Calculated properties

1. monoclinic C₂NbTa₂Ti (space group Pm, #6): TM calculated band gap Eg 0.00 eV